Simulation summary

HISS + one-dimensional multiphonon theory with HSE06 coupling predicts that La substituting for Hf next to a missing O atom in m-hafnia (on the O site with 3 Hf neighbours at a mean 2.08 Å, net spin 1 μB at charge 0 and 0 μB at charge -1) (remark: other routes probably dominate; such values missed their lab check badly, and real capture can be far faster) has an electron-capture cross section of the 0 charge state at 300 K, direct multiphonon process of 5.2e-17 cm².
r2SCAN + one-dimensional multiphonon theory with HSE06 coupling gives Pd on Si's site in β-Si3N4 (space group P63/m) (net spin 1 μB at charge +1 and 2 μB at charge 0) (remark: the spin is unsure; such values missed their lab check badly, and real capture can be far faster) a direct multiphonon hole capture cross-section at 300 K, charge state 0 of 4.9e-16 cm².
HSE06 + one-dimensional multiphonon theory predicts that Rh at an interstitial site in wurtzite gallium(III) nitride (space group #186) (net spin 0 μB at charge +3 and 1 μB at charge +2) (remark: the repulsion is overstated; such values missed their lab check badly, and real capture can be far faster) has a direct multiphonon hole capture cross-section at 300 K, charge state +2 of 1.9e-20 cm², a direct multiphonon hole capture cross-section at 150 K, charge state +2 of 1.1e-21 cm², a direct multiphonon hole capture cross-section at 450 K, charge state +2 of 6.9e-20 cm², a hole capture coefficient Cp at 300 K by direct multiphonon capture, initial charge state +2 of 1.9e-13 cm³/s and an activation energy of the hole capture cross section near 300 K for charge state +2 of 0.09 eV.
HSE06 + one-dimensional multiphonon theory gives Be substituting for C in 4H-silicon carbide (on the quasi-cubic site of C, net spin 1 μB at charge +3 and 0 μB at charge +2) (remark: it has rearranged away from the named sites; from an extrapolated curve; other routes probably dominate; such values missed their lab check badly, and real capture can be far faster) an electron-capture cross section of the +3 charge state at 300 K, direct multiphonon process of 8.3e-22 cm², an electron-capture cross section of the +3 charge state at 150 K, direct multiphonon process of 7.6e-23 cm², an electron-capture cross section of the +3 charge state at 450 K, direct multiphonon process of 1.1e-20 cm², a Cn (300 K, direct multiphonon capture, defect charge q = +3 before capture) of 1.6e-14 cm³/s and an activation energy of the electron capture cross-section near 300 K, charge state +3 of 0.14 eV.